{"compound": "monoclinic FrK2AgAu2Bi2", "space_group": "C2/m, no. 12", "method": "DFT-r2SCAN", "formation energy from the elements [eV per atom]": -0.43}
{"compound": "antiperovskite Ni3ZnN", "method": "MS-PBEl", "near-Fermi-level density of states (DOS, window half-width ≈ 0.4 eV) [states/eV per atom]": 0.689}
{"compound": "monoclinic Hg2Mg3ZnSSe5", "space_group": "Cm, no. 8", "method": "DFT-PBEsol", "electron effective mass [m_0]": 0.11}
{"compound": "tetragonal Y5Cu4Ga (110) surface", "space_group": "P4/mmm, no. 123", "system": "4.9 Å film", "method": "DFT-PBEsol", "workfunction [eV]": 3.23}
{"compound": "Cu2SnBi", "space_group": "P-3m1", "method": "DFT-PBEsol", "near-Fermi-level density of states (DOS, window half-width ≈ 0.2 eV) [states/eV per atom]": 0.396}
{"compound": "monoclinic CuAlSTe (010) surface", "space_group": "Cc, no. 9", "system": "7.9 Å film", "method": "N12", "computed Eg [eV]": 1.55}
{"compound": "Sc3C", "space_group": "R-3m", "system": "(11-20) surface, 8.2 Å film", "method": "DFT-HSE06", "remark": "doubtful: it includes the strain energy of another functional's geometry", "E_surf [J/m^2]": 1.57}
{"compound": "hexagonal Ag5Se (10-10) surface", "space_group": "P-62m, no. 189", "system": "8.7 Å film", "method": "rMS-RPBEl", "remark": "doubtful", "near-Fermi-level density of states (DOS, window half-width ≈ 0.2 eV) [states/eV per atom]": 0.228}